Simulation summary

crystal; symmetry; system; theory; remark; specific surface energy [J m⁻²]
orthorhombic AuPtCa2 (010); Amm2; 7.8 Å thin film; rev-vdW-DF2; doubtful: it includes the strain energy of another functional's geometry; 1.04
trigonal K2CsAt3 (10-10); P-3m1; 9.0 Å thin film; PBEsol; -; 0.23
hexagonal Al2Sr (11-20); P6/mmm; 9.3 Å thin film; r2SCAN; doubtful: it includes the strain energy of another functional's geometry; 1.05
trigonal Al2ScSi2 (0001); P-3m1; 18.5 Å thin film; SevenNet-l3i5 (machine-learned potential); -; 0.86
Zr3IrGa5; P-62m; (10-10) surface, 17.2 Å film; PET-OMat-S (machine-learned potential); -; 1.36
trigonal barium titanium selenide (11-20); P3m1; 4.5 Å thin film; MS2; doubtful: it includes the strain energy of another functional's geometry; 0.02
monoclinic ZrMg2O4 (010); C2/m; 6.6 Å thin film; MACE-MPA-0 (machine-learned potential); -; 1.01
monoclinic Sn3InPt2Sr2 (010); Cm; 4.4 Å thin film; r2SCAN; -; 0.88
tetragonal AgPt2Mo (110); P4/mmm; 3.9 Å thin film; EAM (force field); -; 2.02
rhombohedral Ga2NiBa (10-10); R-3m; 7.2 Å thin film; BEEF-vdW; doubtful: it includes the strain energy of another functional's geometry; 0.85
tetragonal CuAgCaSi2 (100); I-4m2; 4.1 Å thin film; r2SCAN; -; 1.11
tetragonal In2AgAu6 (100); P42/mnm; 13.3 Å thin film; HSE06; doubtful: it includes the strain energy of another functional's geometry; 0.97
cubic NiAuSb (110); F-43m; 4.2 Å thin film; r2SCAN+rVV10; -; 1.19
rhombohedral NiCo2V (0001); R-3m; 12.0 Å thin film; MACE-MPA-0 (machine-learned potential); -; 2.57
Cr4SnS8; F-43m; (001) surface, 10.0 Å film; PET-OMat-S (machine-learned potential); -; 0.23
tetragonal NbSiSb (100); P4/nmm; 7.3 Å thin film; HSE06; doubtful: it includes the strain energy of another functional's geometry; 1.82